* FeLa2LiO6 (R-3), (0001) surface: DFT-r2SCAN surface energy σ 1.03 J m-2